Simulation summary

According to r²SCAN+rVV10, rhombohedral CsKSb (R-3m, No. 166) has a volumetric mass density of 3.67 g/cm3 and a cohesive energy Ec of 2.07 eV/atom.

According to r²SCAN, Sr4HgSi (Pmn21) has a bulk modulus B of 26 GPa.

At the HSE level, monoclinic WAs2 (C2/m, No. 12) (nonmagnetic calculation) shows a theoretical energy gap of 0.00 eV.

According to linear response in PBEsol, Pb3Sn2 (Cmcm) has an electron-phonon coupling constant of 1.29.

At the HSE level, orthorhombic Pt2TiO6 (P2_12_12, No. 18) shows a lattice contribution to the thermal conductivity at 300 K, maximum over all directions (Boltzmann transport, HSE06) of 10.89 W/m-K.

According to r²SCAN, orthorhombic CsSnBi (Pnma, No. 62) has a magnetization M of 0.00 μ_B/atom.

At the r²SCAN, for the best-conducting or the mean polarisation level, CsCu3SeS2 (P42/mmc) shows an energy ħω_pl of the lowest plasma resonance (highest-conductivity or mean polarisation) of 1.95 eV.

According to r²SCAN, monoclinic CaAl2S3 (C2/m, No. 12) has an average volume per atom of 24.6 A^3/atom.

At the HSE level, tetragonal Bi5O5ICl4 (P4/ncc, No. 130) shows a theoretical energy gap of 3.35 eV.

At the AMSET without the carriers' screening of phonons (r²SCAN's bands fitted to HSE06's, with spin-orbit coupling) level, Sb2TeS2 (Pnma) (temperature: 900, bands: hse06, carriers: holes, doping: 19) shows a p-type carrier mobility at 900 K computed with AMSET of 1 cm²/(V s), an AMSET hole mobility along the second-best axis at 900 K of 1 cm²/(V s), a relative contribution of polar optical phonons to hole scattering in the pure crystal at 900 K of 92 %, a hole POP scattering rate at 900 K (undoped crystal) of 715.7 per ps, a μp from AMSET at 900 K and 10¹⁹ holes/cm³ of 1 cm²/(V s) and an AMSET electrical conductivity at 900 K for a hole concentration of 10¹⁹ cm⁻³ of 2 S/cm.

At the r²SCAN level, tetragonal SrLaOs2Ir2Si4 (P-4m2, No. 115) shows an average volume per atom of 18.0 A^3/atom.

At the r²SCAN level, trigonal Sc12C5S7(2-1-12) (P-31m, No. 162) shows an E_vac − EF of 2.69 eV.